Calculated properties

orthorhombic K<sub>2</sub>NaSbS<sub>2</sub>Se<sub>2</sub> (space group Fmm2) by PET-OMAD-S+D3(BJ) (machine-learned potential) → bulk modulus 24 GPa
orthorhombic Cd<sub>4</sub>SSe<sub>2</sub>Te (space group Cmmm) by HSE06 → lowest optical phonon at the zone centre (negative if imaginary) -68.62 cm⁻¹